Simulation summary

- amorphous germanium-antimony-selenium (9 at.% Ge, 16 at.% Sb and 75 at.% Se): r²SCAN+rVV10 (remark: a learned potential made the glass; this method failed its lab check; its conductivities tend to be low) κAF(300 K) 0.136 W m⁻¹ K⁻¹, thermal diffusivity α at 300 K 0.105 mm²/s
- amorphous Ta45Te55 oxide: r²SCAN+rVV10 (remark: a learned potential made the glass; this method failed its lab check; its conductivities tend to be low) κAF(300 K) 0.546 W m⁻¹ K⁻¹, thermal diffusivity α at 300 K 0.267 mm²/s
- amorphous titanium aluminum oxide (Ti₀.₆Al₀.₄O₁.₈): r²SCAN+rVV10 (remark: a learned potential made the glass; this method failed its lab check; its conductivities tend to be low) κAF(300 K) 1.27 W m⁻¹ K⁻¹, thermal diffusivity α at 300 K 0.493 mm²/s
- amorphous antimony-selenium-sulfur (17 at.% Sb, 73 at.% Se and 10 at.% S): r²SCAN+rVV10 (remark: a learned potential made the glass; this method failed its lab check; its conductivities tend to be low) κAF(300 K) 0.136 W m⁻¹ K⁻¹, thermal diffusivity α at 300 K 0.104 mm²/s
- a-Si30.5Y9.1O32N28.4: r²SCAN+rVV10 (remark: a learned potential made the glass; this method failed its lab check; its conductivities tend to be low) κAF(300 K) 0.901 W m⁻¹ K⁻¹, thermal diffusivity α at 300 K 0.443 mm²/s
- a-Hf21.8Al16.4O48.8N13: r²SCAN+rVV10 (remark: a learned potential made the glass; this method failed its lab check; its conductivities tend to be low) κAF(300 K) 0.830 W m⁻¹ K⁻¹, thermal diffusivity α at 300 K 0.333 mm²/s
- amorphous Ta59Al41 oxide: r²SCAN+rVV10 (remark: a learned potential made the glass; this method failed its lab check; its conductivities tend to be low) κAF(300 K) 0.722 W m⁻¹ K⁻¹, thermal diffusivity α at 300 K 0.322 mm²/s
- amorphous silicon-carbon-oxygen-hydrogen (58 at.% Si, 19 at.% C, 7 at.% O and 16 at.% H, 2.457 g/cc): r²SCAN+rVV10 (remark: a learned potential made the glass; this method failed its lab check; its conductivities tend to be low) κAF(300 K) 0.726 W m⁻¹ K⁻¹, thermal diffusivity α at 300 K 0.379 mm²/s
- a-Zr16Ti10.5Hf3.7Y3.7O66: r²SCAN+rVV10 (remark: a learned potential made the glass; this method failed its lab check; its conductivities tend to be low) κAF(300 K) 0.986 W m⁻¹ K⁻¹, thermal diffusivity α at 300 K 0.392 mm²/s
- amorphous germanium-tellurium-selenium-sulfur (22 at.% Ge, 5 at.% Te, 66 at.% Se and 7 at.% S): r²SCAN+rVV10 (remark: a learned potential made the glass; this method failed its lab check; its conductivities tend to be low) κAF(300 K) 0.132 W m⁻¹ K⁻¹, thermal diffusivity α at 300 K 0.105 mm²/s
- a-In14.7Sn13.5Zn11.5O60.4: r²SCAN+rVV10 (remark: a learned potential made the glass; this method failed its lab check; its conductivities tend to be low) κAF(300 K) 0.793 W m⁻¹ K⁻¹, thermal diffusivity α at 300 K 0.312 mm²/s
- a-Si33.7Al7.4O19.4N39.4: r²SCAN+rVV10 (remark: a learned potential made the glass; this method failed its lab check; its conductivities tend to be low) κAF(300 K) 1.34 W m⁻¹ K⁻¹, thermal diffusivity α at 300 K 0.639 mm²/s
- amorphous Sn42Zn27Al25Ga6 oxide: r²SCAN+rVV10 (remark: a learned potential made the glass; this method failed its lab check; its conductivities tend to be low) κAF(300 K) 0.809 W m⁻¹ K⁻¹, thermal diffusivity α at 300 K 0.320 mm²/s
- amorphous germanium-tellurium-selenium (50 at.% Ge, 19 at.% Te and 31 at.% Se): r²SCAN+rVV10 (remark: a learned potential made the glass; this method failed its lab check; its conductivities tend to be low) κAF(300 K) 0.191 W m⁻¹ K⁻¹, thermal diffusivity α at 300 K 0.133 mm²/s
- a-Hf17.7Al6.4Nb5.7Zr3.7O66.6: r²SCAN+rVV10 (remark: a learned potential made the glass; this method failed its lab check; its conductivities tend to be low) κAF(300 K) 0.857 W m⁻¹ K⁻¹, thermal diffusivity α at 300 K 0.343 mm²/s
- a-Hf24.3Zr13.1O38.2N24.4: r²SCAN+rVV10 (remark: a learned potential made the glass; this method failed its lab check; its conductivities tend to be low) κAF(300 K) 0.845 W m⁻¹ K⁻¹, thermal diffusivity α at 300 K 0.347 mm²/s